First-principles data

r2SCAN predicts that orthorhombic VIr has a binding energy per atom relative to free atoms of 6.48 eV atom⁻¹.